compound & system & functional & remark & O 1s binding energy shift without final-state effects, relative to the O average in the defect-free film [eV] & initial-state oxygen 1s core-electron binding energy minus that of the same atom without the defect [eV] \\
\hline
amorphous InGaZnO4 & O atom (bonded to 2 In and 2 Zn; 3.78 Å from the defect) at interstitial H (charge -1; as H on metal; nearest metals Ga at 1.6 Å, Zn at 1.8 Å, Zn at 2.9 Å, Zn at 3.2 Å and Zn at 3.3 Å) & r²SCAN & not checked against measurements; a learned potential made the glass; the structure isn't a minimum in HSE06; usually not the lowest form at this charge; without the cell's charged background, about 0.2 eV higher per unit of positive charge; with the core hole its sign may differ & 0.39 & 0.10 \\